| formula | symmetry | method | result | experimental value |
|---|---|---|---|---|
| Hf15WO32 | P1 | r²SCAN | crystal density 10.16 g/cm^3; formation energy with respect to competing phases 24 meV atom⁻¹; E_coh 7.72 eV/atom | - |
| wurtzite indium antimonide | P6_3mc | r2SCAN+rVV10 | crystal density 5.65 g/cm^3; formation energy with respect to competing phases 11 meV atom⁻¹; E_coh 2.90 eV/atom | InSb (F-43m): cohesive energy 523 kJ/mol (298 K, enthalpy of atomization at 25 C); InSb (zincblende, F-43m): density 5780 kg/m³ (298 K) |
| HfZrCN | P4/mmm | r²SCAN | crystal density 10.00 g/cm^3; formation energy with respect to competing phases 0 meV atom⁻¹; E_coh 7.66 eV/atom; Fermi-level density of states 0.22 per eV per atom | - |
| Ga2Y3CsTe4 | P2/m | r2SCAN+rVV10 | crystal density 4.84 g/cm^3; formation energy with respect to competing phases 149 meV atom⁻¹; E_coh 4.24 eV/atom; Fermi-level density of states 0.27 per eV per atom | - |
| Zr2CaC2O | P4/nmm | r²SCAN | crystal density 5.45 g/cm^3; formation energy with respect to competing phases 81 meV atom⁻¹; E_coh 6.91 eV/atom; Fermi-level density of states 0.10 per eV per atom | - |
| ZrSn2 | Cmcm | HSE | crystal density 7.97 g/cm^3; formation energy with respect to competing phases 28 meV atom⁻¹ | - |
| Tm2BaSe4 | Pnma | r2SCAN+rVV10 | crystal density 6.77 g/cm^3; formation energy with respect to competing phases -70 meV atom⁻¹ | - |
| sodium metaphosphate | P-1 | r²SCAN | crystal density 2.69 g/cm^3; formation energy with respect to competing phases -71 meV atom⁻¹; E_coh 5.00 eV/atom | NaPO3 (Pnma): density 2.49 g/cm³ |